Computed values

Al₃GaN₂As₂ (Cm) ((010) biaxial strain, ε∥ = -1.5%, ε⊥ = 0) was studied in r²SCAN, where its energy relative to the unstrained structure equals 5.727 meV/atom and its average of the two in-plane principal stresses (tension taken as positive) equals -3.909 GPa.
Hf2N2O (C2/m) (+2% biaxial strain in the (001) plane) was studied in GGA-PBEsol, where its volume per atom equals 11.9 Å3/atom.
Within revM11, C₂H₈CaN₂O₄Te₂ (P2₁/c) (P = 8 GPa) is found to have a computed direct band gap of 9.045 eV.
Within LDA, CdZnSe2 (P4/mmm) is found to have a density of electronic states g(E) within roughly 0.2 eV on either side of the Fermi level of 0.316 states/eV per atom and a Fermi velocity averaged over the Fermi surface of 4.523 10⁵ m/s.
Within GGA-PBEsol, YRu4Si6 (I-42m) is found to have a formation energy of -0.61 eV/atom.
Within HSE, BeMgSi₂As₄ (I4̄) (under biaxial strain of -1% in the (001) plane) is found to have a computed direct band gap of 1.808 eV, a hole effective mass (harmonic mean over directions) of 0.276 m_0, an energy relative to the unstrained structure of 1.610 meV/atom and an average of the two in-plane principal stresses (tension taken as positive) of -1.203 GPa.
Ga₄PdCo₂Ir (C2/m) (chemically ordered, R3̄m) was studied in HSE, where its total magnetic moment per atom equals 0.34 Bohr magnetons per atom.
GaNbO4 (C2/m) (+3% biaxial strain in the (001) plane) was studied in r²SCAN, where its energy relative to the unstrained structure equals 23.01 meV/atom and its average of the two in-plane principal stresses (tension taken as positive) equals 9.472 GPa.
Within r²SCAN, CuPt-ordered InP₀.₅As₀.₅ (R3m) is found to have a polycrystalline longitudinal elastic wave velocity vl of 4.527 km/s, a transverse elastic wave velocity in the polycrystal of 2.482 km/s and a Debye temperature from elastic constants of 274.4 K.
Within LDA, Cr₂FeSrO₈ (P3̄m1) is found to have a density of electronic states g(E) within roughly 0.4 eV on either side of the Fermi level of 0.266 states/eV per atom, a spin polarization near EF of -98.41 % and a maximum local spin moment of 3.494 Bohr magnetons.
KBaSrO6At (F-43m) was studied in GGA-PBEsol (remark: doubtful), where its hole effective mass (harmonic mean over directions) equals 1.964 m_0.
Within PET-OMat-S (machine-learned potential), PdAuMn (I4mm) (remark: not the ground state) is found to have an elastic modulus C11 of 121.7 GPa, an elastic modulus C12 of 136.3 GPa, an elastic modulus C13 of 118.4 GPa, an elastic modulus C33 of 151.9 GPa and an elastic modulus C44 of 66.92 GPa.
Within LAK, MoFe₃ (Pm3̄n) (remark: doubtful) is found to have a formation energy of 0.26 eV/atom.
Cu₃CoSc₄ (P4/mmm) ((001) biaxial strain, ε∥ = -3.6%, ε⊥ = 0) was studied in HSE (remark: doubtful), where its total magnetic moment per atom equals 0.07 Bohr magnetons per atom.
Within SevenNet-0 (machine-learned potential), Al₃AuRh₂Hf₃ (P6̄2m) (remark: doubtful: it relaxed to a cell whose proportions differ from the given one's by over 8%; without LO-TO splitting) is found to have an ω_max(Γ) of 285 cm^-1.
SnY₄Te₄ (C2/m) (under biaxial strain of -1.5% in the (100) plane) was studied in AM05, where its density of electronic states g(E) within roughly 0.2 eV on either side of the Fermi level equals 0.142 states/eV per atom.